Simulation summary

Sc4PtZn2Ga (R-3m) by DFT-r2SCAN => unit cell dimension a 4.689 Å, c 22.93 Å
Ca2Ag3AlSn4 (P-4m2) by HISS => DOS near EF (about ±0.4 eV) 0.169 states/eV per atom
AlB2P3 (P3m1) by DFT-HSE06 => computed widest DOS gap near the Fermi level EF 0.801 eV, computed HOMO-LUMO gap 0.801 eV
Hg5S2Te3 (I-4m2), (100) surface, 6.7 Å film by DFT-PBEsol (remark: doubtful: the cell's symmetry or starting geometry may have kept it from a lower structure) => surface energy γ 0.2 J/m2
BeAl2Te4 (I-4), neutral Vac_{Al} (site 2 of 2), simulation box of 35 atoms by DFT-r2SCAN => average nearest-neighbor outward relaxation at the defect site -0.427 Å, maximum host-atom displacement 0.618 Å
Ba2Cu4Zn5 (001) surface (C2/m), film 18.7 angstroms in thickness by DFT-HSE06 => computed Eg 0.0 eV
Co6BSnPb (F-43m) by DFT-PBEsol => DOS near EF (about ±0.4 eV) 1.267 states/eV per atom, spin polarization ratio near the Fermi energy -32.22 %, Voigt–Reuss–Hill shear modulus 89.47 GPa, E_VRH 233.0 GPa, max. atomic spin moment ms 0.507 Bohr magnetons, E_mix (ref. Co6BSn2 and Co6BPb2, both Fm-3m) 5.276 meV/atom
TlAu3O6 (C2/m) by DFT-HSE06 => computed widest DOS gap near the Fermi level EF 2.438 eV, computed HOMO-LUMO gap 2.438 eV